First-principles data

OsIr3Al4 (Im-3m) by GGA-PBEsol -> heat of formation -0.84 eV atom⁻¹
Sc2O (I41/amd) by r²SCAN -> heat of formation -2.14 eV atom⁻¹
Ge2As2S7 (Fdd2) by r²SCAN -> heat of formation -0.28 eV atom⁻¹
LiGa2Al4SnAs7 (R3m), temperature: 300 by HSE -> isotropic average of κl at room temperature in the absence of isotopic disorder (HSE06 Boltzmann transport calculation) 15.16 W/m-K, τ_4ph⁻¹/τ_tot⁻¹ for heat-carrying phonons at room temperature (HSE06, Boltzmann equation) 11.6 %, thermal-conductivity-weighted median phonon mean free path at room temperature from HSE06 BTE calculations 88.3 nm
Al3O3(PO4) (R3m) by r²SCAN -> static relative permittivity 7.0
In5GaO8 (F-43m) by r2SCAN+rVV10 -> cell volume per atom 13.4 Å^3/atom
MnTiO4 (Cmmm) by r2SCAN+U -> net spin moment 0.00 μ_B/atom
InSb2S4I (C2/m) by r2SCAN+rVV10 -> static relative permittivity 50.1
CsCl-type LiAg (Pm-3m), (211) surface by r²SCAN -> surface formation energy 0.78 J/m^2
Na2TiF6 (disodium hexafluorotitanate) (R3), (10-17) surface by r²SCAN -> surface formation energy 0.31 J/m^2
LiBa2InTe3 (P63mc) by r2SCAN+rVV10 -> G-modulus 16 GPa, E-modulus 40 GPa
Li2CoFeO4 (P2/m), wavelength: 193 by HSE06 with independent particles, at long wavelengths -> static refractive index (HSE06, independent-particle approximation) 2.10, static birefringence Δn (HSE06, IPA) 0.174